Computed values

Formula; Space group; System; Method; Remark; Electron affinity [eV]; experiment
Mg2SeI2; -; S substituting for Se in a sheet, 1 in 7; HSE; -; 3.25; -
tetragonal MgIn2Se4(101); I-42m; 10.3 Å thin film; GGA-PBEsol; -; 4.67; -
monoclinic LuBiO4(010); C2/c; 5.5 Å thin film; GGA-PBEsol; -; 5.99; -
monoclinic InGa5N6(100); C2; 4.9 Å thin film; GGA-PBEsol; -; 4.56; -
orthorhombic ordered InP0.5As0.5(110); Pmn21; 8.2 Å thin film; revTPSS; -; 4.01; -
CdI2-type HfSe2; -; 2D sheet, 2L; r²SCAN; -; 4.97; -
trigonal Ag2TeI6; P-31m; 2D sheet, 2L; PBEsol+D3; -; 4.42; -
KCN; Pmmn; (001) surface, 21.1 Å film; N12-SX; -; 1.04; -
NbAsO5; P4/n; (100) surface, 13.2 Å film; HSE; -; 4.88; -
orthorhombic YAgSe2(001); P212121; 13.6 Å thin film; HSE; -; 4.28; -
rhombohedral Sr2AsCl(11-20); R-3m; 11.1 Å thin film; r²SCAN; -; 2.43; -
monoclinic LiTlCl4; C2/m; 2D sheet, 1 monolayer; r²SCAN+D3(BJ); -; 5.64; -
monoclinic ordered InAs0.4Sb0.6(010); Cm; 9.0 Å thin film; DFT-LDA; -; 4.19; -
rhombohedral ordered In0.25Al0.75P0.25As0.75(11-20); R3m; 8.1 Å thin film; HSE; -; 3.94; -
trigonal CdZn2S2Te(11-20); P3m1; 10.2 Å thin film; r²SCAN; -; 3.82; -
PbSe; P63/mmc; (11-20) surface, 8.4 Å film; HSE; -; 3.56; PbSe (Fm-3m): electron affinity 4.2 eV
rhombohedral KIrSe2(11-20); R-3m; 7.7 Å thin film; TASK; -; 2.50; -
rhombohedral BaHfS3(10-10); R-3c; 6.1 Å thin film; vdW-DF-C09; -; 3.70; -
monoclinic ordered Rb0.5K0.5BiO2(100); C2; 16.3 Å thin film; r²SCAN; -; 2.98; -
Mg2CdSe2Te; Cmc21; (100) surface, 13.0 Å film; HLE16; -; 4.05; -
BaHOBr; Pnma; (010) surface, 6.5 Å film; HLE17; -; 1.74; -
tetragonal Na2TlPS4(100); I-42m; 14.1 Å thin film; HISS+SOC; -; 3.22; -
thortveitite-type Ca2As2O7(110); C2/m; 16.6 Å thin film; HSE; doubtful: the cells may differ in a second way, such as a distortion that only some of them made, so their differences needn't come from the stated change; 2.12; -
SrLaCuSe3; P21/m; (010) surface, 10.3 Å film; r²SCAN; -; 3.56; -
monoclinic SrAg2Te2(001); C2/c; 13.5 Å thin film; DFT-LDA; -; 3.81; -
rhombohedral BiAsSe3; R3m; 2D sheet, 3L; r²SCAN; -; 5.00; -
RuTlF6; R-3m; (11-20) surface, 7.7 Å film; DFT-LDA; -; 7.01; -
rhombohedral ordered Mg0.4Hg0.2Zn0.4Se(11-20); R3m; 6.2 Å thin film; r²SCAN; -; 3.77; -
trigonal BaTa2O6(11-20); P-31m; 10.7 Å thin film; GGA-PBEsol; -; 3.14; -
monoclinic Mo3S2Se3Te; Cm; 2D sheet, 2L; HSE06+D3(BJ); doubtful; 3.48; -
tetragonal HfGeO4(100); P-421m; 9.2 Å thin film; DFT-LDA; -; 4.58; -
NbS2Br2; -; I substituting for Br in a sheet, 1 in 12; r²SCAN+D3(BJ)-ATM; -; 3.96; -